{"formula": "monoclinic Y6BiSe5 (010)", "sg": "C2/m", "case": "thickness t = 12.3 Å", "xc": "HISS", "work function [eV]": 2.70}
{"formula": "NbPt6Sn", "sg": "P4/mmm", "case": "neutral Pt-on-Nb antisite, 32-atom cell", "xc": "HSE12s", "density of states within about 0.4 eV of the Fermi level [states/eV per atom]": 0.369}
{"formula": "cubic ordered Hf0.5Zr0.5Cr2", "sg": "F-43m", "case": "neutral Hf monovacancy, supercell size: 24 atoms, reference: pure elements", "xc": "DFT (LDA)", "remark": "doubtful: it includes the strain energy of another functional's geometry", "formation energy [eV]": 5.76}
{"formula": "trigonal Nb5Mo4 (0001)", "sg": "P-3m1", "case": "thickness t = 8.3 Å", "xc": "r2SCAN+SOC", "work function [eV]": 3.77}
{"formula": "tetragonal iron thioindate (101)", "sg": "I-42m", "case": "thickness t = 14.8 Å", "xc": "PET-OMat-S (machine-learned potential)", "surface energy [J/m²]": 0.42}
{"formula": "Yb2CN2O2", "sg": "P-3m1", "xc": "hybrid DFT (HSE06)", "density of states within about 0.4 eV of the Fermi level [states/eV per atom]": 0.741}
{"formula": "monoclinic lithium fluorosulfonate", "sg": "C2/m", "xc": "hybrid DFT (HSE06)", "calculated smallest direct gap [eV]": 8.155}
{"formula": "orthorhombic Sc2GaTe (110)", "sg": "Cmcm", "case": "thickness t = 8.0 Å", "xc": "DFT (PBEsol)", "surface energy [J/m²]": 1.37}